First-principles data

Formula, Space group, Theory, Result
Ga2Ir4TiHf, Cmmm, PET-OMat-S (machine-learned potential), V/N 15.3 Å³ per atom
MoTi3C3N, R3m, PET-OMat-S (machine-learned potential), bulk modulus B0 269 GPa